[r2SCAN+D3(BJ)] ordered Na₀.₅Li₀.₅Ba₀.₂₅Sr₀.₇₅H₃ [P4̄m2] (remark: doubtful: it includes the strain energy of another functional's geometry): energy of mixing from NaLiBa2H6 and NaLiSr2H6 in the Fm-3m structure = 3.719 meV/atom